isolated TiO₂(101) slab of 6 cation layers cleaved from bulk anatase (I41/amd), 2×1 cell, bare, doped with 2 In for Ti and 1 O vacancy per 39 Å² cell, dopants in the second cation layer
functional: r2SCAN+rVV10
remark: this method missed its lab check
ΔE_seg(In) relative to the middle of the film, < 0 if favorable: -0.020 eV per In

free-standing Hf₀.₅Zr₀.₅O₂ slab (parent phase: polar orthorhombic Pca21, orientation: (001), cation layers: 6), polar axis c, Hf and Zr in alternate planes, 1×2 cell, with 2 × (OH⁻ added on the positive face and H⁺ added on the negative face), doped with 2 In for Hf and 1 O vacancy per 53 Å² cell, dopants in the outermost cation layer at the polarization's positive face
functional: one-shot HSE06 on r2SCAN+rVV10 orbitals and geometries
remark: the same calculation in r2SCAN+rVV10 missed its lab check; includes a lasting rearrangement of the host; includes a rearrangement of a face with the dopants in the middle
ΔE_seg(In) relative to the middle of the film, < 0 if favorable: -0.165 eV per In